formula & symmetry & system & functional & result \\
\hline
wurtzite AlN & No. 186 & C$_{\mathrm{N}}$–Zn$_{\mathrm{Al}}$ complex, charge -1, spin 1/2, about C3v symmetry, nucleus: Al with 4 N at 1.89 to 1.93 Å, 2.86 Å from the atom with the most spin & HSE06 & ²⁷Al quadrupolar coupling constant 4.05 MHz; η$_{EFG}$ 0.00; site spin magnetisation (Voronoi-cell integration) 0.005 electrons; local p-channel spin population (PAW-sphere projection) -0.002 electrons; integrated d spin density inside the atomic PAW sphere 0.001 electrons \\
α-Al$_2$O$_3$ & No. 167 & C$_{\mathrm{O}}$–C$_{\mathrm{O}}$ complex, charge +1, spin 1/2, about C1 symmetry, nucleus: Al with 5 O at 1.84 to 2.02 Å and 1 C at 2.10 Å, 3.0 Å from the atom with the most spin & HSE06 & ²⁷Al quadrupolar coupling constant -3.36 MHz; η$_{EFG}$ 0.81; site spin magnetisation (Voronoi-cell integration) 0.068 electrons; s-projected spin magnetization within the atom's PAW sphere 0.018 electrons; local p-channel spin population (PAW-sphere projection) 0.025 electrons; integrated d spin density inside the atomic PAW sphere 0.009 electrons \\